Task: estimate the r²SCAN with semicore states result for an O atom (bonded to 4 In at 2.08 to 2.37 Å) in amorphous In-Ga oxide (In:Ga = 2:1) (defect-free, quenched sample 4) (remark: such values missed their lab check; a learned potential made the glass).
Answer: ¹⁷O quadrupolar coupling constant C_Q 2.16 MHz

Q: What does LAK on r²SCAN geometries give for an O atom (bonded to 1 In and 2 Ga; 3.46 Å from the defect) at interstitial H (charge -1; as a hydroxyl; nearest metals Ga at 2.5 Å, In at 2.6 Å, In at 2.7 Å, In at 3.0 Å and In at 3.2 Å) in a-InGaZnO (In:Ga:Zn = 2:3:1) (remark: such values missed their lab check; a learned potential made the glass; it may ionize in a larger cell; metals trap two of the electrons, and in HSE06 such forms are almost never as stable as charge +1)?
A: The ¹⁷O quadrupolar coupling constant C_Q is 4.15 MHz.